Simulation summary

According to rev-vdW-DF2//r²SCAN+rVV10, the reaction [C4H9O3P]H* + Hf(OtBu)4 → [C4H9O3P]Hf(OtBu)3* + tBuOH (Hf(OtBu)4 = tetrakis(tert-butoxo)hafnium) at a full inhibitor layer of butylphosphonic acid (bound by BuPO3H2 + OH* → PC4H10O3* + H2O; 3.3 per nm²), less one molecule per cell, on a-HfO₂ (6.7 OH/nm²) (1.19 nm² cell) (remark: not checked against measurements; crowded by its periodic images; one patch of a glass that a learned potential made) has an activation barrier (from the adsorbed state) of 0.89 eV.
According to ωB97M-V//ωB97X-D3(BJ), the gas-phase dissociation SnCl4(NHMe2)⁺ (in loosely held pieces) → SnCl4 + HNMe2⁺ (remark: not checked against measurements) has a dissociation energy at 0 K of 0.40 eV.
At the RPBE//rev-vdW-DF2 level, dissociation of adsorbed Mo(cyclo[CCHCHCHCH])(CH₂CHCH₂)(CO)₂ into Mo(CH₂CHCH₂)(CO)₂* and cyclo[CCHCHCHCH]* on Mo(321) (remark: the saddle has no imaginary mode on a rigid slab) shows an activation barrier from the adsorbed reactant of 0.29 eV.
According to RPBE, P_Al at the Σ5 (310)[001] STGB of CsCl-type IrAl (one solute atom per 0.85 nm²) (remark: not checked against measurements) has a Rice-Wang change in the work of separation per solute atom (negative if embrittling) (solute at its most stable site on either fracture surface) of -1.37 eV.
According to PBEsol on r²SCAN+rVV10 geometries, an isolated AlN(0001) slab of 6 cation planes built from the P6_3mc wurtzite phase (2×2 cell, with 1 × (N³⁻ added on the positive face and N³⁻ taken off on the negative face) per 33 Å² cell) (remark: not checked against measurements; unsure, as the film's gap is nearly or fully closed in r2SCAN+rVV10) has a surface energy (mean of both faces) of 3.21 J/m², an energy relative to the bulk wurtzite (P63mc) phase of 557.0 meV per cation, an energy change from the bare film (per pair of charges put on the faces, negative if favorable) of -1.657 eV and a vacuum level at the polarization's positive face minus that at its negative face of -0.08 eV.
According to HISS, Cl_O in amorphous In-Ga-Zn-O (In:Ga:Zn = 3:2:1) (at an O site originally bonded to Ga at 1.84 Å, In at 2.08 Å, In at 2.11 Å) (remark: a learned potential made the glass; not checked against measurements; one site in one model) has a reaction energy of filling the O vacancy (negative if favourable) (from ½Cl2, charge 0 when empty and +1 when filled, Fermi level at the conduction band minimum) of -1.73 eV and a reaction energy of filling the O vacancy (negative if favourable) (from ½Cl2, charge +2 when empty and +1 when filled, Fermi level at the conduction band minimum) of -1.65 eV.
According to optB88-vdW//r²SCAN+rVV10, the reaction Mo(CO)6 → Mo(CO)5* + CO* at a full inhibitor layer of benzaldehyde (bound by benzaldehyde → C7H5O* + ½ H2; 2.0 per nm²), less one molecule per cell, on clean W(110) (1.48 nm² cell) (remark: not checked against measurements) has a reaction energy (from the separated reactants to the adsorbed products) of -4.92 eV.
According to r²SCAN + SOC + Boltzmann transport with a constant mean free path, LuRu (Pm-3m) (r2SCAN structure) (remark: the same calculation in r2SCAN missed its lab check) has an ordinary weak-field Hall coefficient at 295 K (negative if electron-like) of 1.06 ×10⁻¹⁰ m³/C.
According to r²SCAN+rVV10, the band of the scissor of NH2 bonded to Si (4 modes per cell) at the reacting site before the step N-H* + SiMe3(NMe2) → N-SiMe2(NMe2)* + CH4 on β-Si3N4(0001) with 6.0 NH2 and 6.0 NH per nm² (1.5 nm² cell) (remark: not checked against measurements) has an infrared intensity (per cell, field normal to the surface) of 120 km/mol.
At the RPBE level, the Ru-rich antiphase boundary on (1 0 0) with displacement vector 1/2[1 -1 1] in CsCl-type RuAl (remark: not checked against measurements) shows an antiphase boundary energy (at the chemical potential of elemental Al) of 2.577 J/m².
At the DD-PBE0 on HSE06 geometries level, substitutional Cl in cubic diamond (C) (charge 0, spin 3/2, about C2v symmetry, nucleus: C with 3 C at 1.47 to 1.51 Å and 1 Cl at 1.73 Å, 3.03 Å from the atom with the most spin, mean of 2 alike) (remark: the ground state is unsure) shows an isotropic ¹³C hyperfine coupling a of 44.3 MHz, an axial ¹³C hyperfine coupling b (A∥ = a + 2b) of 11.5 MHz and a net spin on the atom (in its Voronoi cell) of 0.285 electrons.
At the a collision-limit estimate on ωB97M-V//PBE0-D3(BJ) level, the gas-phase reaction IrCl(PF3)2 → IrCl(PF3) + PF3 (remark: not checked against measurements; unsure, as CCSD(T) disagrees; spin-orbit coupling is treated only roughly) shows a log10 of an upper bound on the high-pressure rate constant in s⁻¹ (200 °C) of -6.0, a log10 of an upper bound on the high-pressure rate constant in s⁻¹ (300 °C) of -1.4 and a log10 of an upper bound on the high-pressure rate constant in s⁻¹ (400 °C) of 1.8.
At the HSE06 + transition-state theory with r²SCAN prefactors level, interstitial H in non-crystalline Ga₂O₃ (180-atom sample no. 2) (remark: a learned potential made the glass; the activation energy is too high, to judge by measurements) shows an activation energy of the defect's diffusivity (charge +1, 100 to 400 °C) of 1.23 eV and a log10 of the diffusivity's Arrhenius prefactor in cm²/s (charge +1, 100 to 400 °C) of -1.2.
According to DFT-PBEsol, wurtzite ZnO with Be on 25% of the cation sites ((0001) film at +2% biaxial strain, one quasi-random Zn36Be12O48 cell, single domain) (remark: the same calculation in r2SCAN+rVV10 missed its lab check) has a piezoelectric constant d33,f of a clamped film (along its normal) of 6.76 pm/V.
According to r²SCAN + Boltzmann transport with a constant mean free path, NiZrSi (Pnma, no. 62) (r2SCAN structure, axes b < a < c) (remark: this method missed its lab check; the bands' parts of the mean Hall coefficient nearly cancel, so unequal scattering could change even its sign) has an ordinary weak-field Hall coefficient at 295 K (negative if electron-like) (field along a) of -109 ×10⁻¹⁰ m³/C, an ordinary weak-field Hall coefficient at 295 K (negative if electron-like) (field along b) of 3.37 ×10⁻¹⁰ m³/C, an ordinary weak-field Hall coefficient at 295 K (negative if electron-like) (field along c) of 48.9 ×10⁻¹⁰ m³/C and an ordinary weak-field Hall coefficient at 295 K (negative if electron-like) (averaged over directions) of -19.0 ×10⁻¹⁰ m³/C.
At the transition-state theory on optB88-vdW//r²SCAN+rVV10 (no better than guessing on published processes) level, the initial uptake of tricarbonyl(trimethylenemethane)ruthenium after the inhibitor trimethoxy(propyl)silane (100 Pa; a layer with a one-molecule gap in each cell wherever it stays) on bare Pt(111) versus amorphous SiO2 with 4.1 OH per nm² (precursor at 10 Pa) (remark: r2SCAN+rVV10 missed its lab check on sticking probabilities; first steps on ideal surfaces, not a film's selectivity; one patch of a glass that a learned potential made; the limits are for a further step that takes 1 s or no time; the reference surface relaxed to a lower form; the slab has a lower form; this approach missed its lab check on selectivity; uptake on Pt(111) is rough) shows a lower limit of log10 of the uptake rate on Pt(111) over that on SiO2 (250 °C) of 9.5, a lower limit of log10 of the uptake rate on Pt(111) over that on SiO2 (350 °C) of 8.8, a upper limit of log10 of the uptake rate on Pt(111) over that on SiO2 (250 °C) of 13.6 and a upper limit of log10 of the uptake rate on Pt(111) over that on SiO2 (350 °C) of 12.3.
At the DFT (LDA) level, B-doped rutile TiO₂ with 2 B replacing Ti and 1 O vacancy per 16 formula units (lowest arrangement found, stress-free, space group P1, the ideal rutile cell's axes a ≤ b, single domain at 0 K and fixed strain) (remark: the same calculation in r2SCAN+rVV10 missed its lab check; the cell is polar, so this may be a frozen ferroelectric's response; undoped rutile TiO2 comes out much too soft) shows a lowest principal static permittivity of 60.0, a middle principal static permittivity of 75.6 and a highest principal static permittivity of 80.5.
At the r²SCAN+rVV10 level, an m-ZrO₂ (1̄01) slab in vacuum (P21/c, 8 cation layers) (at -3% biaxial strain, bare) (remark: the same calculation in HSE06 missed its lab check; the k-mesh can miss a band edge) shows an ionisation energy (from the bulk band edge, mean of both faces) of 6.82 eV.
At the LAK + Landauer transport level, O-decorated asymmetric Σ75 (3 4̄ 0)/(2 1̄1 10) GB (52.2°) in fcc Cu (lowest arrangement found, 2.09 solute atoms per nm²) (remark: the same calculation in r2SCAN missed its lab check on pure metals' clean boundaries; the solute changed the boundary's structure) shows a specific resistance added to the clean boundary's of 0.195 fΩ m², a specific resistance of 0.397 fΩ m², a mean electron reflection probability of 31.6 % and a Landauer conductance per area of 0.7974 ×10¹⁵ S/m².
At the DFT-r2SCAN level, the H interstitial neighboring substitutional Ti on the Hf site in hafnon (HfSiO₄) (charge +1, C1 symmetry) shows a bond length H-O (at the defect) of 0.987 Å, a distance H···O (to the nearest acceptor that the defect's H faces) of 2.02 Å and a net spin moment of 0 μB.
At the transition-state theory on r²SCAN+rVV10 level, the reaction O-H* + MoOCl4 → O-MoOCl3* + HCl on a-SiO₂ (4.1 OH/nm²) (1.45 nm² cell, gas at 10 Pa) (remark: not checked against measurements; one patch of a glass that a learned potential made; the slab has a lower form) shows a Arrhenius activation energy of desorption of the gaseous product (250 °C) of 0.45 eV, a log10 of the prefactor of desorption of the gaseous product in s⁻¹ (250 °C) of 15.9 and a log10 of the rate constant of desorption of the gaseous product in s⁻¹ (250 °C) of 11.5.
According to DFT-HSE06, chlorine substituting for oxygen in amorphous In₂O₃ (at an O site originally bonded to In at 2.09 Å, In at 2.14 Å, In at 2.21 Å, In at 2.27 Å, Fermi level at the conduction band minimum, against ½Cl2 and ½O2) (remark: a learned potential made the glass; not checked against measurements; one site in one model; includes a lasting rearrangement of the glass) has a formation energy (charge -1) of 3.52 eV.
At the ωB97M-V/SMD//B3LYP-D4 level, the first transition state in the aqueous cleavage of the P-O bond of PO(OH)2-OPO(OH)2 (a cluster model of phosphosilicate glass) by HF (3 further explicit waters, etchant at 1 mol/L, associative path; at this point: P-F forms and H transfer) shows a P-O Wiberg bond order (bond to the leaving group) of 0.63, an intrinsic atomic orbital charge on the central P of 2.25 e, an intrinsic atomic orbital charge on the leaving O of -0.94 e and a P-F Wiberg bond order (forming bond) of 0.23.
According to RPBE//rev-vdW-DF2, the reaction Ir(acac)(CO)2(g) + 3 H2O(g) → Ir(s) + 7 CO(g) + 13/2 H2(g) (acac: acetylacetonate) (remark: this method missed its lab check, putting depositions too far uphill) has an electronic reaction energy of 8.65 eV, a reaction free energy with each gas at 1 bar (200 °C) of 0.82 eV, a reaction free energy with each gas at 1 bar (300 °C) of -0.47 eV and a reaction free energy with each gas at 1 bar (400 °C) of -1.76 eV.
At the transition-state theory with Eckart tunneling on ωB97M-V//ωB97X-D3(BJ) level, the gas-phase insertion RhCl(CO)2 + SiF2 → Rh(SiClF2)(CO)2 (remark: this method missed its lab check on rates; in ωB97M-V at 300 °C it's limited by collisions, so only an upper bound; overstated, as the saddle lies below the reactants; may be far slower at low pressure) shows a log10 of the rate constant in cm³ molecule⁻¹ s⁻¹ (100 °C, high-pressure limit) of -9.5, a log10 of the rate constant in cm³ molecule⁻¹ s⁻¹ (200 °C, high-pressure limit) of -9.5, a log10 of the rate constant in cm³ molecule⁻¹ s⁻¹ (300 °C, high-pressure limit) of -9.4 and a log10 of the rate constant in cm³ molecule⁻¹ s⁻¹ (400 °C, high-pressure limit) of -9.4.
At the optB88-vdW//rev-vdW-DF2 level, the reaction Ru(acac)2(CO)* → Ru(acac)2* + CO* on Ru/Si-terminated CsCl-type RuSi(110) (acac: acetylacetonate) (remark: this method puts whole depositions too far uphill) shows a reaction energy (each species adsorbed separately) of -0.16 eV.
According to r²SCAN-D4//ωB97X-D3(BJ), the gas-phase dissociative ionization e⁻ + MePO3H2 → CH3PO2OH⁺ (rearranged) + H + 2 e⁻ (parent molecule: methylphosphonic acid) (remark: not checked against measurements) has a thermochemical threshold energy at 0 K of 12.51 eV.
According to DFT-r2SCAN, near-interface Sn_Ga plus H in an a-Al₂O₃/a-InGaZnO₄ stack (0.6 Å into the amorphous InGaZnO4 from interface 1) (remark: one site in one model; includes a wider rearrangement of the stack; not checked against measurements) has a binding energy (positive if bound) relative to a free H atom (charge +1 before and after) of 1.91 eV.
At the r²SCAN + Boltzmann transport level, C15 Al2Sc (Fd-3m) (remark: this method missed its lab check) shows a phonon-limited resistivity at 295 K of 15.9 μΩ cm, a phonon-limited resistivity at 373 K of 20.9 μΩ cm and a phonon-limited resistivity at 673 K of 38.7 μΩ cm.
At the RPBE//rev-vdW-DF2 level, the reaction Ru(acac)(CO)2* → Ru(acac)(CO)* + CO* on Ru(10-11) (acac: acetylacetonate) (remark: this method puts whole depositions too far uphill) shows a reaction energy (each species adsorbed separately) of -0.16 eV.
According to RPBE ΔSCF on r²SCAN+rVV10 geometries, a C atom (bonded to 2 H and O, and to Ni of the surface) of intact adsorbed HCHO on clean NiAl(110) surface (coverage 1.08 per nm²) (remark: not checked against measurements) has a core-level C 1s binding-energy shift (relative to C bonded to 2 H and O in gaseous HCHO, after adding the adsorbate-free surface's work function) of -5.42 eV.
At the DFT-HSE06 level, O vacancy with 2 added F atoms near the amorphous HfO₂/amorphous InGa₃Zn₂O₈ interface (6.3 Å into the amorphous InGa3Zn2O8 from interface 1) (remark: one site in one model; a nearby site is lower; a lower state of another sort isn't counted; a lower structure may be missing; not checked against measurements) shows a binding energy (positive if bound) relative to 2 free F atoms (Fermi level at the VBM of amorphous InGa3Zn2O8) of 4.43 eV and a binding energy (positive if bound) relative to 2 free F atoms (Fermi level at mid-gap of amorphous InGa3Zn2O8) of 7.29 eV.